Calculated properties

According to DFT (PBEsol), Au2Sb (Fm-3m) has a mean density of states in a window of roughly ±0.2 eV centred on EF of 0.339 states/eV per atom and a Fermi velocity averaged over the Fermi surface of 8.646 10⁵ m/s.

According to TASK, Ga2GeSe (I-42d) has a CBM effective mass of 0.08 m_0.

According to MACE-MPA-0 (machine-learned potential), Ca3Al (P-6m2) has a wavenumber of the lowest-lying optical phonon at the Brillouin zone centre (negative if imaginary) of 48.35 1/cm.

At the optPBE-vdW level, NbPt2Se4Te2 (C2/m) (on the lattice of VPt2Se4Te2) shows a mean density of states in a window of roughly ±0.2 eV centred on EF of 0.812 states/eV per atom.

At the DFT (r2SCAN) level, NaSbTe2 (R-3m) shows a formation energy per atom of -0.5 eV per atom.

At the DFT (r2SCAN) level, monoclinic AlNbO4 (C2/m) (-1% biaxial strain in the (001) plane) shows a longest O bond length in the first coordination shell of 2.189 Å and a lattice strain Δd/d0 of the (001) planes of 0.634 %.

According to hybrid DFT (HSE06), Sr4Zr3PbO12 (Im-3m) has a theoretical lowest direct bandgap of 4.418 eV.

Experiment gives Co0.5Ni0.5 (alloy, Fm-3m) a saturation moment per atom of 1.14 μB. At the TM level, CoNi (R-3m) shows a net magnetization of 1.2 μB per atom.

At the LDA+SOC level, Ir3Ru (Pm-3m) shows a mean density of states in a window of roughly ±0.2 eV centred on EF of 0.952 states/eV per atom.

At the r²SCAN+rVV10 level, Cs2SrMnI5Br (I4mm) shows a mean atomic volume of 43 A^3/atom.

At the DFT (LDA) level, NiSnP (F-43m) shows a formation energy per atom of -0.1 eV per atom.

At the PBEsol+D3(BJ) level, PF3 (Ama2) (at 2 GPa) shows a mean atomic volume of 13 A^3/atom.

According to PET-OMAD-S (machine-learned potential), ScInN2 (Pmmm) has a Hill shear modulus of 110.2 GPa, a Young's modulus (Voigt–Reuss–Hill average) of 275.2 GPa, an isotropic Poisson ratio (VRH) of 0.249, a longitudinal sound velocity vl (polycrystalline) of 7.081 km s⁻¹, a polycrystalline shear wave velocity of 4.094 km s⁻¹ and a θD from elastic constants of 593.3 K.

According to rVV10, gamma-GaSe (-1% uniaxial strain along [1-100]) has a strain energy of 0.623 meV atom⁻¹ and a stress along the uniaxial loading direction (positive for tension) of -0.779 GPa.

According to PET-OMat-S (machine-learned potential), Sc2SiTe (R-3m) (+1% biaxial strain in the (10-10) plane) has a wavenumber of the lowest-lying optical phonon at the Brillouin zone centre (negative if imaginary) of 126.9 1/cm.

At the MS0 level, Be3Hg2ZnSe6 (P3m1) (remark: doubtful: the gap is so narrow that the bands may be inverted) shows a CBM effective mass of 0.10 m_0.

At the HSE12 level, PtCu (Pmma) shows a mean atomic volume of 14 A^3/atom.

According to r²SCAN+D3(BJ), N (C2221) (at 3 GPa) (remark: doubtful: two programs disagree under rVV10) has a wavenumber of the lowest-lying optical phonon at the Brillouin zone centre (negative if imaginary) of 82.74 1/cm.

At the SOGGA level, Mg2Pb2S3Se (R3m) shows a theoretical lowest direct bandgap of 1.159 eV.

According to DFT (PBEsol), Ga4BiSb3 (P-43m) has a mean atomic volume of 29 A^3/atom.

At the DFT (LDA) level, PdAuO2 (P2/m) shows a theoretical band gap of 0.0 eV.

At the DFT (PBEsol) level, Al7GaC2O8 (Cm) shows a mean atomic volume of 13 A^3/atom.

According to DFT (PBEsol), SrPbSe2 (P4/mmm) has a theoretical lowest direct bandgap of 0.736 eV.

According to DFT (r2SCAN), RbMgBi (P4/nmm) (-0.75% biaxial strain in the (110) plane) (remark: without LO-TO splitting) has a highest optical phonon frequency at Γ of 246 1/cm.

At the DFT (PBEsol) level, ZnCN2 (R-3m) shows an εs of 17.

According to HSE06+D3, Bi4Sb2S3 (P-3m1) (+0.75% biaxial strain in the (0001) plane) has a lattice strain Δd/d0 of the (0001) planes of -0.772 %.

According to DFT (PBEsol), Y3Al2InN6 (C2/m) has a wavenumber of the lowest-lying optical phonon at the Brillouin zone centre (negative if imaginary) of -307.6 1/cm, a mean electronic dielectric constant ε∞ of 8.547 and a direction-averaged n(0) of 2.924.

In the lab, CdHgC4N4S4 (I-4) shows a refractive index of 2.073 (single crystal, at 435.8 nm, in the basal plane, 293 K). According to DFT (PBEsol), CdHgC4N4S4 (I-4) has a wavenumber of the lowest-lying optical phonon at the Brillouin zone centre (negative if imaginary) of 30.29 1/cm, a mean electronic dielectric constant ε∞ of 3.432, a direction-averaged n(0) of 1.852 and an optical birefringence (extraordinary minus ordinary) of -0.175.

According to hybrid DFT (HSE06), Ba2AgAs (R-3m) has a θD from elastic constants of 150.5 K.

According to TASK, Zr2Mo (C2/m) has a mean density of states in a window of roughly ±0.2 eV centred on EF of 1.224 states/eV per atom and a Fermi velocity averaged over the Fermi surface of 3.538 10⁵ m/s.

At the optB88-vdW level, ZnCuSi (F-43m) shows a mean density of states in a window of roughly ±0.2 eV centred on EF of 0.301 states/eV per atom and a Fermi velocity averaged over the Fermi surface of 10.60 10⁵ m/s.

According to rVV10, GaAl3N3P (P3m1) has a formation energy per atom of -0.9 eV per atom.